Computed values

[rev-vdW-DF2] tin replacing one molybdenum atom 1.2 Å beneath the silicon-terminated (10-11) face of hexagonal MoSi2, Sn moves off-site on relaxation: height of Sn above the clean surface's top atoms = 0.04 Å, displacement of Sn from the lattice site = 1.41 Å, distance from Sn to the nearest Si = 2.72 Å, distance from Sn to the nearest Mo = 3.04 Å, Bader charge of Sn = 0.29 e, largest displacement of a host atom = 0.53 Å